DFT results

With r2SCAN+rVV10, we obtain for a neutral Ga atom on Si's site in clean Si(001)-(2×1) with a top layer of Ge (2.36 nm² cell) an avg. Ga-host bond length (Ga in atomic layer 2) of 2.42 Å, a mean length of the Ga atom's bonds to the host (in the third atomic layer (between the dimer rows)) of 2.41 Å, a mean length of the Ga atom's bonds to the host (in the third atomic layer (under a dimer row)) of 2.56 Å, a mean length of the Ga atom's bonds to the host (in the fourth atomic layer (between the dimer rows)) of 2.41 Å, a mean length of the Ga atom's bonds to the host (in the fourth atomic layer (under a dimer row)) of 2.41 Å and an average Ga–host bond length for Ga in the sixth atomic layer of 2.38 Å.

With DD-PBE0, we obtain for interstitial H in amorphous InGaZnO4 of low density (5.24 g/cm³) (168-atom sample no. 1, Fermi level at the conduction band minimum, against ½H2) (remark: a learned potential made the glass; not checked against measurements) a formation energy E^f[X^q] of the lowest-energy site, q = +1 of -0.06 eV, a formation energy at the most stable site in charge state -1 (hydride only at charge -1) of -0.55 eV and an energy of formation at the most favourable site as a hydroxyl group with two neighbouring trapped electrons (charge -1) of -1.23 eV.

With r2SCAN + Landauer transport, we obtain for the bcc Mo(110) / 44.3 O atoms per nm² / bcc W(110) junction (listed from the bottom up, strained by up to 0.3%, close-packed rows parallel) (remark: this method missed its lab check on sharp joins of pure metals; an idealized interface; a lower structure may exist) an AR of 24.6 fΩ m², a mean probability of electron backscattering into the lower Mo for incidence from that side of 96.6 %, a mean reflection coefficient for electrons arriving from the top W layer of 95.2 % and a Landauer G/A of 0.03898 ×10¹⁵ S/m².

With scalar-relativistic r2SCAN, we obtain for the isolated neutral As–Pb diatomic system (lowest electronic state found, the interaction energy over the bare nuclei's repulsion) (remark: not checked against measurements) a screening function at r = 0.35 Å of 0.0837, a screening function at r = 0.4 Å of 0.0661, a screening function at r = 0.45 Å of 0.0525, a screening function at r = 0.5 Å of 0.0416, a screening function at r = 0.6 Å of 0.0267 and a screening function at r = 0.7 Å of 0.0179.

Calculations on the gas-phase reaction cyclo[C(CH2CH3)CH2CH2CHCHCH] → cyclo[C(CH2)CH2CH2CHCHCH] + CH3 with r2SCAN+rVV10//PBE0-D3(BJ) yield a heat of reaction, ΔH, at 298 K of 244.7 kJ mol⁻¹.

Calculations on gaseous IrOI2⁻ (anion of: diiodooxoiridium) with ωB97M-V//ωB97X-D3(BJ) yield a spin multiplicity of the lowest electronic state of 3.

Calculations on the reaction cyclo[CH2CH2CH2CH2CH2]* → cyclo[CH2CH2CH2CH2CH]* + H* on Al/Sc-terminated Al3Sc(111) with harmonic transition-state theory on rev-vdW-DF2 (remark: this method missed its lab check on barriers) yield a log10 k_fwd (s⁻¹) at 200 °C of 2.9, a log10 k_fwd (s⁻¹) at 300 °C of 4.6, a log10 k_fwd (s⁻¹) at 400 °C of 5.7, a log10 of the reverse rate constant in s⁻¹ at 300 °C, per site at unit coverages of 5.2 and a log10 of the reaction probability per incident gas molecule at 300 °C of -7.9.

Calculations on a Ga atom (bonded to 4 O; 2.83 Å from the defect) at an O vacancy (charge 0; the missing O was bonded to 2 In and 1 Zn; nearest metals In at 1.6 Å, In at 2.3 Å, Ga at 2.8 Å, Zn at 2.9 Å and Ga at 3.4 Å) in amorphous In-Ga-Zn oxide (In:Ga:Zn = 3:2:1) with HSE06 on r2SCAN geometries (remark: such values missed their lab check; a learned potential made the glass) yield a ⁷¹Ga quadrupolar coupling constant C_Q of -18.1 MHz.

With CCSD(T)//ωB97X-D3(BJ), we obtain for the gas-phase dissociative ionization e⁻ + MePO3H2 → CH2P(O)(OH)2⁺ (rearranged) + H + 2 e⁻ (parent molecule: methylphosphonic acid) (remark: not checked against measurements) a 0 K thermochemical threshold energy of 12.65 eV.

Calculations on zinc blende AlN with Er on 50% of the cation sites (stress-free, one quasi-random Al24Er24N48 cell) with r2SCAN+rVV10 yield an effective coordination number of Al of 4.0, a mean bond length around Al of 1.934 Å, an effective coordination number of Er of 4.0, a mean bond length around Er of 2.216 Å, an effective coordination number of N of 3.4 and a mean bond length around N of 2.020 Å.

With DFT (r2SCAN), we obtain for P6_3mc GaN with a substitutional Te_N concentration of 9.2×10²⁰ cm⁻³ (2.08% of N sites) (periodic array of neutral dopants, at the undoped r2SCAN lattice, no spin-orbit coupling) (remark: not checked against measurements) a calculated undoped host band gap of 2.326 eV.

Calculations on a silicon antisite on the hafnium site in Hf2Si (dihafnium silicide) (space group I4/mcm) with PBEsol + dilute-defect thermodynamics with r2SCAN vibrations (remark: not checked against measurements) yield a log₁₀ of the thermal-equilibrium defect concentration per lattice site at 400 °C at exact stoichiometry of -18.6, a log10 of the equilibrium defect concentration per lattice site at 400 °C with 0.2 at.% excess Hf of -39.2 and a log10 of the equilibrium defect concentration per lattice site at 400 °C with 0.2 at.% excess Si of -2.7.